DFT results

- amorphous In-Ga-Zn oxide (In:Ga:Zn = 2:1:3), Ga atom (neighbours O at 1.89, 1.90, 2.02 and 2.02 Å; H at 1.68 Å; nearest metal Zn at 2.72 Å; 1.68 Å from the defect) at interstitial H (charge -1; as H on metal; nearest metals Ga at 1.7 Å, Zn at 2.0 Å, Zn at 2.4 Å, Zn at 2.8 Å and Zn at 3.2 Å): r2SCAN (remark: not checked against measurements; a learned potential made the glass; usually not the lowest form at this charge; without the cell's charged background, about 0.2 eV higher per unit of positive charge; with the core hole its sign may differ) initial-state ΔBE(Ga 1s) vs. the Ga mean in the defect-free film -0.23 eV, initial-state Ga 1s core-level shift (CLS) from the same atom's binding energy in the pristine structure -0.14 eV
- amorphous In-Ga-Zn oxide (In:Ga:Zn = 1:3:6), Ga atom (bonded to 4 O; 3.45 Å from the defect) at an O vacancy holding two H (charge 0; as two H on metals; the missing O was bonded to 1 Ga and 3 Zn; nearest metals Zn at 2.0 Å, Zn at 2.1 Å, Ga at 2.6 Å, Zn at 2.8 Å and Zn at 3.3 Å): r2SCAN (remark: not checked against measurements; a learned potential made the glass; with the core hole its sign may differ) initial-state ΔBE(Ga 1s) vs. the Ga mean in the defect-free film -0.55 eV, initial-state Ga 1s core-level shift (CLS) from the same atom's binding energy in the pristine structure -0.29 eV
- Ga2O3 in the amorphous state, Ga atom (with a share of the trapped electrons; neighbours O at 1.92, 1.97, 2.00 and 2.10 Å; nearest metal Ga at 2.43 Å; 5.37 Å from the defect) at interstitial H (charge -1; as a hydroxyl; nearest metals Ga at 2.4 Å, Ga at 2.4 Å, Ga at 2.5 Å, Ga at 2.8 Å and Ga at 3.2 Å): r2SCAN (remark: not checked against measurements; a learned potential made the glass; metals trap two of the electrons, and in HSE06 such forms are almost never as stable as charge +1; includes a lasting rearrangement of the glass; without the cell's charged background, about 0.2 eV higher per unit of positive charge; with the core hole its sign may differ) initial-state ΔBE(Ga 1s) vs. the Ga mean in the defect-free film -0.41 eV, initial-state Ga 1s core-level shift (CLS) from the same atom's binding energy in the pristine structure 0.14 eV
- amorphous InGaZnO4, Ga atom (bonded to 4 O; to 5 O without the defect; 2.31 Å from the defect) at interstitial H (charge -1; as a hydroxyl; nearest metals Ga at 2.3 Å, Ga at 2.5 Å, Zn at 2.8 Å, In at 2.9 Å and In at 3.0 Å): r2SCAN (remark: not checked against measurements; a learned potential made the glass; it may ionize in a larger cell; metals trap two of the electrons, and in HSE06 such forms are almost never as stable as charge +1; includes a lasting rearrangement of the glass; without the cell's charged background, about 0.2 eV higher per unit of positive charge; with the core hole its sign may differ) initial-state ΔBE(Ga 1s) vs. the Ga mean in the defect-free film 0.09 eV, initial-state Ga 1s core-level shift (CLS) from the same atom's binding energy in the pristine structure 0.04 eV
- amorphous In-Ga-O with In:Ga = 3:1, Ga atom (bonded to 4 O; 3.02 Å from the defect) at interstitial H (charge -1; as H on metal; nearest metals In at 1.9 Å, In at 2.0 Å, Ga at 3.0 Å, In at 3.1 Å and In at 3.4 Å): r2SCAN (remark: not checked against measurements; a learned potential made the glass; usually not the lowest form at this charge; includes a lasting rearrangement of the glass; without the cell's charged background, about 0.2 eV higher per unit of positive charge; with the core hole its sign may differ) initial-state ΔBE(Ga 1s) vs. the Ga mean in the defect-free film 0.38 eV, initial-state Ga 1s core-level shift (CLS) from the same atom's binding energy in the pristine structure -0.01 eV
- a-InGaZnO (In:Ga:Zn = 2:1:2), Ga atom (bonded to 4 O; 3.61 Å from the defect) at an O vacancy (charge +2; the missing O was bonded to 1 In and 3 Zn; nearest metals Zn at 1.8 Å, Zn at 2.7 Å, In at 3.1 Å, Zn at 3.5 Å and Ga at 3.6 Å): r2SCAN (remark: not checked against measurements; a learned potential made the glass; includes a lasting rearrangement of the glass; without the cell's charged background, about 0.2 eV higher per unit of positive charge; with the core hole its sign may differ) initial-state ΔBE(Ga 1s) vs. the Ga mean in the defect-free film -0.15 eV, initial-state Ga 1s core-level shift (CLS) from the same atom's binding energy in the pristine structure -0.15 eV
- amorphous Ga-Zn oxide (Ga:Zn = 1:1), Ga atom (bonded to 5 O; 3.65 Å from the defect) at an O vacancy holding one H (charge -1; as H on metal; the missing O was bonded to 1 Ga and 3 Zn; nearest metals Ga at 1.5 Å, Zn at 1.7 Å, Zn at 1.8 Å, Zn at 2.0 Å and Ga at 3.3 Å): r2SCAN (remark: not checked against measurements; a learned potential made the glass; metals trap two of the electrons, and in HSE06 such forms are almost never as stable as charge +1; without the cell's charged background, about 0.2 eV higher per unit of positive charge; with the core hole its sign may differ) initial-state ΔBE(Ga 1s) vs. the Ga mean in the defect-free film 0.10 eV, initial-state Ga 1s core-level shift (CLS) from the same atom's binding energy in the pristine structure 0.00 eV
- a-InGaZnO (In:Ga:Zn = 1:3:2), Ga atom (bonded to 4 O; 3.33 Å from the defect) at interstitial H (charge +1; as a hydroxyl; nearest metals Ga at 2.3 Å, Zn at 2.4 Å, Zn at 2.7 Å, Zn at 2.7 Å and Ga at 3.2 Å): r2SCAN (remark: not checked against measurements; a learned potential made the glass; without the cell's charged background, about 0.2 eV higher per unit of positive charge; with the core hole its sign may differ) initial-state ΔBE(Ga 1s) vs. the Ga mean in the defect-free film 0.04 eV, initial-state Ga 1s core-level shift (CLS) from the same atom's binding energy in the pristine structure 0.06 eV
- a-InGaZnO (In:Ga:Zn = 4:1:1), Ga atom (bonded to 4 O; 3.75 Å from the defect) at an O vacancy (charge +2; the missing O was bonded to 4 In; nearest metals In at 2.3 Å, In at 2.3 Å, In at 2.5 Å, In at 2.6 Å and Ga at 3.7 Å): r2SCAN (remark: not checked against measurements; a learned potential made the glass; without the cell's charged background, about 0.2 eV higher per unit of positive charge; with the core hole its sign may differ) initial-state ΔBE(Ga 1s) vs. the Ga mean in the defect-free film 0.07 eV, initial-state Ga 1s core-level shift (CLS) from the same atom's binding energy in the pristine structure 0.20 eV
- amorphous In-Ga oxide (In:Ga = 1:2), Ga atom (bonded to 5 O; to 6 O without the defect; 2.21 Å from the defect) at an O vacancy holding two H (charge +2; as one H on metal and a hydroxyl; the missing O was bonded to 4 Ga; nearest metals Ga at 1.8 Å, Ga at 2.0 Å, Ga at 2.2 Å, Ga at 2.2 Å and Ga at 3.3 Å): r2SCAN (remark: not checked against measurements; a learned potential made the glass; without the cell's charged background, about 0.2 eV higher per unit of positive charge; with the core hole its sign may differ) initial-state ΔBE(Ga 1s) vs. the Ga mean in the defect-free film 0.28 eV, initial-state Ga 1s core-level shift (CLS) from the same atom's binding energy in the pristine structure 0.40 eV
- a-InGaZnO (In:Ga:Zn = 1:2:1), Ga atom (bonded to 4 O; 3.14 Å from the defect) at interstitial H (charge +1; as a hydroxyl; nearest metals Zn at 2.4 Å, Zn at 2.5 Å, Zn at 2.7 Å, Ga at 3.1 Å and Ga at 3.1 Å): r2SCAN (remark: not checked against measurements; a learned potential made the glass; without the cell's charged background, about 0.2 eV higher per unit of positive charge; with the core hole its sign may differ) initial-state ΔBE(Ga 1s) vs. the Ga mean in the defect-free film 0.28 eV, initial-state Ga 1s core-level shift (CLS) from the same atom's binding energy in the pristine structure 0.09 eV
- amorphous Ga-Zn-O with Ga:Zn = 2:1, Ga atom (bonded to 4 O; 3.57 Å from the defect) at an O vacancy (charge 0; the missing O was bonded to 3 Ga; nearest metals Ga at 1.4 Å, Ga at 1.6 Å, Ga at 2.3 Å, Ga at 3.4 Å and Zn at 3.4 Å): r2SCAN (remark: not checked against measurements; a learned potential made the glass; with the core hole its sign may differ) initial-state ΔBE(Ga 1s) vs. the Ga mean in the defect-free film -0.25 eV, initial-state Ga 1s core-level shift (CLS) from the same atom's binding energy in the pristine structure -0.07 eV
- a-InGaZnO (In:Ga:Zn = 1:1:2), Ga atom (bonded to 4 O; 3.83 Å from the defect) at interstitial H (charge -1; as a hydroxyl; nearest metals Ga at 2.4 Å, In at 2.7 Å, In at 2.8 Å, Zn at 3.0 Å and In at 3.0 Å): r2SCAN (remark: not checked against measurements; a learned potential made the glass; it may ionize in a larger cell; metals trap two of the electrons, and in HSE06 such forms are almost never as stable as charge +1; includes a lasting rearrangement of the glass; without the cell's charged background, about 0.2 eV higher per unit of positive charge; with the core hole its sign may differ) initial-state ΔBE(Ga 1s) vs. the Ga mean in the defect-free film 0.15 eV, initial-state Ga 1s core-level shift (CLS) from the same atom's binding energy in the pristine structure 0.06 eV
- amorphous In-Ga-O with In:Ga = 1:1, Ga atom (bonded to 4 O; 3.70 Å from the defect) at an O vacancy (charge 0; the missing O was bonded to 3 In and 1 Ga; nearest metals Ga at 1.8 Å, In at 1.8 Å, In at 2.2 Å, In at 2.5 Å and Ga at 3.3 Å): r2SCAN (remark: not checked against measurements; a learned potential made the glass; with the core hole its sign may differ) initial-state ΔBE(Ga 1s) vs. the Ga mean in the defect-free film 0.08 eV, initial-state Ga 1s core-level shift (CLS) from the same atom's binding energy in the pristine structure -0.04 eV
- a-InGaZnO (In:Ga:Zn = 2:1:1), Ga atom (bonded to 4 O; 3.65 Å from the defect) at an O vacancy (charge 0; the missing O was bonded to 3 In and 1 Ga; nearest metals In at 1.8 Å, Ga at 1.9 Å, In at 2.6 Å, In at 3.4 Å and In at 3.6 Å): r2SCAN (remark: not checked against measurements; a learned potential made the glass; with the core hole its sign may differ) initial-state ΔBE(Ga 1s) vs. the Ga mean in the defect-free film 0.45 eV, initial-state Ga 1s core-level shift (CLS) from the same atom's binding energy in the pristine structure 0.21 eV
- a-InGaZnO (In:Ga:Zn = 2:2:1), Ga atom (bonded to 4 O; 2.28 Å from the defect) at interstitial H (charge -1; as a hydroxyl; nearest metals Ga at 2.3 Å, Ga at 2.8 Å, In at 2.9 Å, Zn at 2.9 Å and In at 3.3 Å): r2SCAN (remark: not checked against measurements; a learned potential made the glass; metals trap two of the electrons, and in HSE06 such forms are almost never as stable as charge +1; includes a lasting rearrangement of the glass; without the cell's charged background, about 0.2 eV higher per unit of positive charge; with the core hole its sign may differ) initial-state ΔBE(Ga 1s) vs. the Ga mean in the defect-free film 0.16 eV, initial-state Ga 1s core-level shift (CLS) from the same atom's binding energy in the pristine structure 0.07 eV
- a-InGaZnO (In:Ga:Zn = 1:1:4), Ga atom (bonded to 4 O; 2.74 Å from the defect) at an O vacancy (charge +2; the missing O was bonded to 1 In, 1 Ga and 1 Zn; nearest metals In at 2.3 Å, Zn at 2.5 Å, Ga at 2.7 Å, In at 3.4 Å and In at 3.5 Å): r2SCAN (remark: not checked against measurements; a learned potential made the glass; without the cell's charged background, about 0.2 eV higher per unit of positive charge; with the core hole its sign may differ) initial-state ΔBE(Ga 1s) vs. the Ga mean in the defect-free film 0.40 eV, initial-state Ga 1s core-level shift (CLS) from the same atom's binding energy in the pristine structure 0.33 eV
- amorphous In-Ga-Zn oxide (In:Ga:Zn = 1:4:1), Ga atom (bonded to 4 O; 3.07 Å from the defect) at an O vacancy (charge +2; the missing O was bonded to 1 In and 2 Ga; nearest metals Ga at 2.6 Å, In at 2.7 Å, Ga at 3.1 Å, Ga at 3.3 Å and Zn at 3.4 Å): r2SCAN (remark: not checked against measurements; a learned potential made the glass; includes a lasting rearrangement of the glass; without the cell's charged background, about 0.2 eV higher per unit of positive charge; with the core hole its sign may differ) initial-state ΔBE(Ga 1s) vs. the Ga mean in the defect-free film -0.04 eV, initial-state Ga 1s core-level shift (CLS) from the same atom's binding energy in the pristine structure -0.04 eV
- amorphous Ga-Zn-O with Ga:Zn = 1:2, Ga atom (bonded to 4 O; 3.93 Å from the defect) at an O vacancy holding two H (charge 0; as two H on metals; the missing O was bonded to 2 Ga and 1 Zn; nearest metals Ga at 1.8 Å, Zn at 2.0 Å, Zn at 2.5 Å, Zn at 2.6 Å and Zn at 3.5 Å): r2SCAN (remark: not checked against measurements; a learned potential made the glass; includes a lasting rearrangement of the glass; with the core hole its sign may differ) initial-state ΔBE(Ga 1s) vs. the Ga mean in the defect-free film -0.17 eV, initial-state Ga 1s core-level shift (CLS) from the same atom's binding energy in the pristine structure -0.26 eV
- a-InGaZnO (In:Ga:Zn = 2:3:1), Ga atom (bonded to 4 O; 3.48 Å from the defect) at an O vacancy (charge +2; the missing O was bonded to 1 In and 2 Ga; nearest metals In at 2.1 Å, Ga at 2.3 Å, Ga at 2.5 Å, Ga at 2.6 Å and Ga at 3.5 Å): r2SCAN (remark: not checked against measurements; a learned potential made the glass; without the cell's charged background, about 0.2 eV higher per unit of positive charge; with the core hole its sign may differ) initial-state ΔBE(Ga 1s) vs. the Ga mean in the defect-free film 0.20 eV, initial-state Ga 1s core-level shift (CLS) from the same atom's binding energy in the pristine structure -0.10 eV